{"compound": "Ra2VWO6", "space_group": "Fm-3m", "method": "r2SCAN+U", "density [g/cm³]": 9.29, "energy above competing phases [meV/atom]": 30}
{"compound": "Ta3CoB2", "space_group": "#38", "method": "r2SCAN", "density [g/cm³]": 13.87, "energy above competing phases [meV/atom]": 73, "cohesive energy [eV/atom]": 7.41, "states at Fermi level [per eV per atom]": 0.32}
{"compound": "Cs2PtTe3", "space_group": "#12", "method": "optB86b-vdW", "density [g/cm³]": 6.30, "energy above competing phases [meV/atom]": 153, "states at Fermi level [per eV per atom]": 0.58}
{"compound": "K2CaHfTe4", "space_group": "#10", "method": "PBE", "density [g/cm³]": 4.79, "energy above competing phases [meV/atom]": 17, "cohesive energy [eV/atom]": 3.61}
{"compound": "BaPtSn3", "space_group": "#107", "method": "PBE", "density [g/cm³]": 8.23, "energy above competing phases [meV/atom]": -94, "cohesive energy [eV/atom]": 4.07, "states at Fermi level [per eV per atom]": 0.36}
{"compound": "OsP4", "space_group": "#14", "experimental value": "OsP4 (r (CdP4 type), P21/c): density 6.78 g/cm³ (298 K, X-ray density)", "method": "r2SCAN", "density [g/cm³]": 6.61, "energy above competing phases [meV/atom]": 7, "cohesive energy [eV/atom]": 4.79}
{"compound": "CuNi4O8", "space_group": "#166", "method": "r2SCAN+U", "density [g/cm³]": 5.33, "states at Fermi level [per eV per atom]": 0.30}
{"compound": "ThCoAl", "space_group": "#189", "method": "PBE", "density [g/cm³]": 9.25, "cohesive energy [eV/atom]": 5.43, "states at Fermi level [per eV per atom]": 0.72}
{"compound": "Cs3RbO2", "space_group": "P-3m1", "method": "r2SCAN+rVV10", "density [g/cm³]": 4.50, "energy above competing phases [meV/atom]": 21, "cohesive energy [eV/atom]": 2.63}
{"compound": "MnSnO4", "space_group": "#13", "method": "r2SCAN+U", "density [g/cm³]": 6.28, "energy above competing phases [meV/atom]": 42}
{"compound": "LaNi4Al", "space_group": "#65", "method": "r2SCAN", "density [g/cm³]": 7.57, "energy above competing phases [meV/atom]": -17, "cohesive energy [eV/atom]": 4.77, "states at Fermi level [per eV per atom]": 0.37}
{"compound": "Ta3IrB6", "space_group": "Pmm2", "method": "PBE", "density [g/cm³]": 13.48, "cohesive energy [eV/atom]": 7.52, "states at Fermi level [per eV per atom]": 0.38}
{"compound": "MnFeO2(OH)2", "space_group": "#9", "method": "r2SCAN+U", "density [g/cm³]": 4.36, "energy above competing phases [meV/atom]": 20}
{"compound": "Ta3Nb3Sn2", "space_group": "R-3", "method": "PBE", "density [g/cm³]": 11.69, "cohesive energy [eV/atom]": 6.57, "states at Fermi level [per eV per atom]": 1.49}
{"compound": "antifluorite Li2Po", "method": "r2SCAN+rVV10", "density [g/cm³]": 4.97, "energy above competing phases [meV/atom]": -221, "cohesive energy [eV/atom]": 2.88}
{"compound": "TiNb2B4", "space_group": "#71", "method": "PBE", "density [g/cm³]": 6.41, "energy above competing phases [meV/atom]": 16, "cohesive energy [eV/atom]": 7.22, "states at Fermi level [per eV per atom]": 0.20}
{"compound": "BeGeN2", "space_group": "#26", "method": "r2SCAN", "density [g/cm³]": 4.96, "energy above competing phases [meV/atom]": -163, "cohesive energy [eV/atom]": 5.08}
{"compound": "NbTe2Br6", "space_group": "#2", "method": "r2SCAN", "density [g/cm³]": 3.79, "energy above competing phases [meV/atom]": 22, "cohesive energy [eV/atom]": 2.83}
{"compound": "Cs3Au3As2", "space_group": "#166", "method": "r2SCAN", "density [g/cm³]": 6.99, "energy above competing phases [meV/atom]": -57, "cohesive energy [eV/atom]": 2.87}
{"compound": "MgCo2Ga", "space_group": "#225", "method": "r2SCAN", "density [g/cm³]": 7.27, "cohesive energy [eV/atom]": 3.48}
{"compound": "CoO2", "space_group": "#115", "method": "r2SCAN+U+rVV10", "density [g/cm³]": 4.30, "energy above competing phases [meV/atom]": 496, "states at Fermi level [per eV per atom]": 0.10}
{"compound": "SiPN3", "space_group": "#9", "method": "PBE", "density [g/cm³]": 2.91, "energy above competing phases [meV/atom]": 12, "cohesive energy [eV/atom]": 5.40}
{"compound": "UAsS", "space_group": "#129", "experimental value": "density 9.326 g/cm³ (PbFCl type, X-ray diffraction)", "method": "PBEsol", "density [g/cm³]": 10.01, "states at Fermi level [per eV per atom]": 1.90}
{"compound": "ScNbO4", "space_group": "P-421m", "method": "r2SCAN", "density [g/cm³]": 4.71, "cohesive energy [eV/atom]": 6.97}